First-principles data

In3Te4Br (Pna21) by HSE06, with r²SCAN's spin-orbit correction -> calculated bandgap of the PV cell absorber 1.61 eV